We ran r²SCAN on ordered Mg<sub>0.8</sub>Zn<sub>0.2</sub>S<sub>0.4</sub>Se<sub>0.6</sub> [Imm2] (under biaxial strain of -0.75% in the (001) plane) and found that its lattice constant a is 4.054 Å, its lattice constant b is 20.28 Å, its lattice constant c is 5.828 Å, its density is 3.213 g/cm³, its mean distance to the nearest neighbour is 2.446 Å and its shortest distance from Se to its first shell of neighbours is 2.473 Å.
When 2H-VTe2 [P63/mmc] is calculated with r²SCAN+rVV10, the lattice constant a is 3.640 Å, the density is 6.541 g/cm³ and the mean distance to the nearest neighbour is 2.711 Å.